Ir3Fe (Pm-3m, cubic), Fe-site In (In_Fe), substitution level 1/8; r²SCAN (remark: doubtful); electronic DOS in a window of about ±0.4 eV centered on the Fermi energy 0.885 states/eV per atom; total spin magnetic moment of the cell 25.71 Bohr magnetons; maximum site-projected spin moment 3.280 Bohr magnetons